Calculated properties

HISS gives Be on Si's site in α-quartz SiO2 (P3221) (net spin 0 μB at charge 0 and 1 μB at charge -1) (remark: the spin is unsure) a ΔQ in the one-dimensional configuration coordinate diagram (0/-1) of 7.61 amu^½ Å and a max. atomic displacement, 0/-1 of 0.83 Å.